formula; case; functional; remark; log10 per-collision reaction probability (HPL, 100 °C); log10 per-collision reaction probability (HPL, 200 °C); log10 per-collision reaction probability (HPL, 300 °C); log10 per-collision reaction probability (HPL, 400 °C)
homogeneous gas reaction MoO2Cl2 + GeH3 → MoO2Cl + GeH3Cl (abstraction route); -; transition-state theory with Eckart tunneling on ωB97M-V//ωB97X-D3(BJ); "not checked against measurements; part of the path wasn't followed, so the barrier may be higher; overstated, as the saddle lies below the reactants"; -2.9; -3.3; -3.5; -3.6
MoOClI3 + HI → MoOI4 + HCl (gas-phase protonolysis); -; transition-state theory with Eckart tunneling on ωB97M-V//ωB97X-D3(BJ); "this method missed its lab check on rates; part of the path wasn't followed, so the barrier may be higher"; -10.9; -9.6; -8.8; -8.1
metathesis reaction MoOF4 + TiCl4 → MoOClF3 + TiCl3F in the gas phase; -; transition-state theory with Eckart tunneling on ωB97M-V//ωB97X-D3(BJ); "not checked against measurements; part of the path wasn't followed, so the barrier may be higher"; -7.9; -7.2; -6.8; -6.5
gas-phase oxidative addition of H2S to the acetylacetonate complex Rh(C2H4)(acac), yielding RhH(C2H4)(acac)(SH); acac: acetylacetonate; transition-state theory with Eckart tunneling on ωB97M-V//ωB97X-D3(BJ); "this method missed its lab check on rates; in ωB97M-V at 300 °C it's limited by collisions, so only an upper bound; overstated, as the saddle lies below the reactants; may be far slower at low pressure"; 0.0; 0.0; 0.0; 0.0